PBE gives ordered In₀.₅Al₁.₅O₃ (No. 146) (-1.5% biaxial strain parallel to (101̄0)) a me* of 0.36 m_0.
HSE06 gives HfPtS4 (P2/m) (+1.2% biaxial strain in the (100) plane) a computed direct gap Eg,dir of 1.884 eV.